DFT results

- AlGaB3N2P3 [Cm]: LDA (remark: doubtful: the cell and its end members may not have kept one structure) formation energy referenced to the Cm phases of Al2B3N2P3 and Ga2B3N2P3 36.50 meV/atom